DFT results

crystal  space group  case  method  remark  enthalpy of formation [eV per atom]  observed
B2 cobalt monoaluminide  Pm-3m  -  DFT (r2SCAN)  doubtful: it includes the strain energy of another functional's geometry  -0.57  formation enthalpy = -26.4 kcal/mol (298 K)
rhombohedral ordered Ga0.5Al0.5N  R3m  -  PET-OMat-S (machine-learned potential)  -  -0.98  -
monoclinic CuAsCl4  C2/m  -  r2SCAN+D3(BJ)-ATM  -  -0.64  -
orthorhombic Mg5Zn2O7  Immm  -  vdW-DF-cx  -  -2.54  -
rhombohedral HgZnSTe  R3m  -  PET-OMat-S (machine-learned potential)  -  -0.31  -
rhombohedral AuAlSSe  R3m  -  PBE+D4  doubtful: it includes the strain energy of another functional's geometry  -0.43  -
cubic Pd2AuIn  Fm-3m  -  DFT-PBE  -  -0.40  -
monoclinic TeSe5  C2  C2 chemical order, 17% hetero-pairs  MS2  doubtful: it includes the strain energy of another functional's geometry  0.04  -
Si3TiO8  P-43m  -  MACE-MPA-0 (machine-learned potential)  -  -2.12  -
orthorhombic BaSrZrHfO6  Pmmm  -  MACE-MPA-0 (machine-learned potential)  -  -3.44  -
trigonal ordered Sn0.5Si0.5C  P3m1  -  SevenNet-l3i5 (machine-learned potential)  -  0.40  -
orthorhombic NbWC2  Pmm2  -  DFT (r2SCAN)  -  -0.21  -